formula	space group	functional	remark	result
Ta4Co3IrGe4	Pm	r2SCAN	-	mean distance from Co to its 4 nearest neighbours 2.365 Å; mean distance from Ir to its 4 nearest neighbours 2.462 Å
MgCoCuO3	Pmn21	r2SCAN	-	mean distance from Co to its 4 nearest neighbours 2.032 Å
La4Co3NiO10	P-1	HSE06	-	mean distance from Co to its 4 nearest neighbours 1.935 Å
CoPdHf3Si4	Cm	r2SCAN	-	mean distance from Co to its 4 nearest neighbours 2.278 Å; mean distance from Pd to its 4 nearest neighbours 2.414 Å
Hf2Zr2CoRuSi4	Cm	r2SCAN	-	mean distance from Co to its 4 nearest neighbours 2.321 Å; mean distance from Ru to its 4 nearest neighbours 2.370 Å
Ce2CoIr3B4C2	C222	r2SCAN	-	mean distance from Co to its 4 nearest neighbours 2.129 Å
CoCuC8N12	Cmmm	r2SCAN+rVV10	not the ground state	mean distance from Co to its 4 nearest neighbours 1.895 Å